Computed values

formula; space group; case; functional; remark; result
Co; Fm-3m; F trapped at a vacancy, ferromagnetic, F next to 9 Co; RPBE; -; "energy quantum of the softest of the three localised fluorine vibrations with the host held fixed 20 meV; F vibrational energy ħω (middle of three modes, frozen host lattice) 20 meV; energy of the highest of the three local vibrational modes of F in a frozen host lattice 25 meV"
amorphous indium gallium zinc oxide (In:Ga:Zn = 1:1:2 in atomic ratio) with interstitial hydrogen; -; structure 1, 162 atoms per cell; DD-PBE0 + transition-state theory with r2SCAN prefactors; "a learned potential made the glass; the activation energy is too high, to judge by measurements"; "log10 D (cm²/s) at 100 °C, q = +1 -17.9; log10 D (cm²/s) at 200 °C, q = +1 -14.4; log10 D (cm²/s) at 300 °C, q = +1 -12.2; log10 D (cm²/s) at 400 °C, q = +1 -10.7"
H2O* + Cl* -> HCl* + OH* on Al/Ni-terminated NiAl (110); -; -; RPBE//rev-vdW-DF2; not checked against measurements; Δ_rE for separately adsorbed species 0.52 eV
SiH3N(CH3)2/RhSi(011) (MnP-type, Si-terminated, axes b < a < c); -; -; detailed balance with unit sticking on rev-vdW-DF2; "this method missed its lab check on binding energies; some starts fell apart, so it may be short-lived"; "log10 k_des(200 °C) in s⁻¹ 0.5; log10 k_des(300 °C) in s⁻¹ 3.6; log10 k_des(400 °C) in s⁻¹ 5.8"
gaseous AlCl(OMe); -; name: chloro(methoxo)aluminium; binary-encounter-Bethe (BEB) theory on Hartree-Fock orbitals with an ωB97M-V threshold; not checked against measurements; "peak electron-impact TICS 10.1 Å²; electron energy at the ionization cross section maximum 72 eV"
clean Pt(111) surface; -; one impact of a neutral 14.3 eV Xe atom, angle to normal: 45°, impact parameters: 1.69 Å and 0.41 Å (two top-layer Pt atoms), slab temperature: 0 K; r2SCAN molecular dynamics; "not checked against measurements; one trajectory, not a mean"; "kinetic energy of the scattered Xe 8.57 eV; Xe energy retention on reflection 59.9 %; polar exit angle θ_f of scattered Xe, measured from the normal 51 degrees; scattering angle of reflected Xe relative to the incident direction 84 degrees"
amorphous In-Ga-Zn oxide (In:Ga:Zn = 1:1:4); -; O atom (bonded to 2 In and 2 Zn at 2.04 to 2.18 Å), defect-free, quenched sample 1; r2SCAN with semicore states; "such values missed their lab check; a learned potential made the glass; the sign means little, as η is near 1"; ¹⁷O quadrupolar coupling constant C_Q 2.64 MHz
bare W(110); -; "reaction [C2H3N3]* + Mo(CO)6 → [C2H3N3]Mo(CO)5* + CO at a full inhibitor layer of 1,2,4-triazole (bound by triazole → C2H3N3*; 2.7 per nm²), 1.48 nm² cell"; rev-vdW-DF2//r2SCAN+rVV10; not checked against measurements; "reaction energy with the products still adsorbed, referenced to the separated reactants -1.56 eV; reaction energy between isolated reactants and isolated products 0.10 eV"
gaseous CrO2(OH)⁻; -; triplet, anion of: hydroxodioxochromium; ωB97X-D3(BJ); -; "length of the shortest bond between central Cr and ligand O 1.611 angstrom; center-to-ligand d_max(Cr–O) 1.888 angstrom; minimum bond angle θ(O–Cr–O) 115 degrees; largest angle subtended at Cr by two O atoms 128 degrees"
HfO2 in the polar orthorhombic Pca2_1 structure with Al replacing 12.5% and Ti replacing 6.25% of the cations, charge-balanced by vacancies on 3.12% of the O sites; -; fully relaxed (zero stress), one Hf26Al4Ti2O62 SQS realization, single ferroelectric domain, Voigt axes 1 ∥ long lattice vector and 3 ∥ P counted from fluorite; LDA; "not checked against measurements; uncertain, as one strain is very soft"; "piezoelectric coefficient d33 -6.9 pm/V; piezoelectric coefficient d31 -4.0 pm/V; piezoelectric coefficient d32 -3.7 pm/V; piezoelectric coefficient d15 -3.6 pm/V; piezoelectric coefficient d24 8.6 pm/V"
HF-mediated In–Sb bond scission in the InSb model cluster InCl2(H2O)-SbH2 in water; -; 1 M etchant, 3 more waters treated explicitly, bond from the metal to the incoming group forms first; PBE0-D3(BJ)/SMD//B3LYP-D4; "this method missed its lab check; includes the metal's uptake of water; the metal may hold too few waters"; "complexation free energy at 25 °C (reactant complex minus separated reactants) 6.0 kJ/mol; activation free energy from the separated reactants to the first transition state (In–F bond formation) at 25 °C 30.7 kJ/mol; Gibbs free energy of the first intermediate (bond intact, new non-water ligand on the metal) relative to the separated reactants at 25 °C 11.0 kJ/mol; free energy of the hydrogen-transfer transition state TS2 with respect to the isolated reactants at 25 °C 95.5 kJ/mol; ΔG of the second intermediate vs. separated reactants (bond intact, new ligand other than H2O on the metal, 25 °C) 63.8 kJ/mol; Gibbs energy ΔG of the post-reactive complex relative to the reactants at infinite separation (25 °C) 62.0 kJ/mol"
[Al(C2O4)3]³⁻(aq); -; "octahedral, singlet, ligand bound by 6 carboxyl O; ligand, in any protonation state: oxalate"; ωB97M-V/SMD//B3LYP-D4 with no outer waters; -; "IAO charge on Al 1.43 e; mean intrinsic atomic orbital charge per oxalate ligand -1.48 e"